Computed values

We ran transition-state theory on ωB97M-V//r2SCAN+rVV10 on H2 adsorbed on amorphous SiO2 with 4.1 OH per nm², carrying the product of O-H* + RuCp2 → O-Ru(C5H5)* + CpH (1.45 nm² cell) (remark: not checked against measurements; one patch of a glass that a learned potential made; the precursor's own reaction is doubtful; the slab has a lower form) and found that its Arrhenius Ea for molecular desorption at 250 °C is 0.30 eV, its log10[k_des,mol (s⁻¹)] at 150 °C is 11.7, its log10[k_des,mol (s⁻¹)] at 250 °C is 12.3, its log10[k_des,mol (s⁻¹)] at 350 °C is 12.8 and its log10[k_des,mol (s⁻¹)] at 450 °C is 13.1.